Computed values

GaAl2P3 [Imm2], at 2 GPa by DFT (r2SCAN) → unit-cell parameter a 3.840 Å, unit cell dimension b 11.51 Å, c lattice constant 5.423 Å, mass per unit volume 3.000 g/cm^3, mean NN distance 2.350 Å, min. P–1NN distance 2.350 Å
Ba3Zn3AsP2H3 [No. 146] by BLYP → computed bandgap 1.09 eV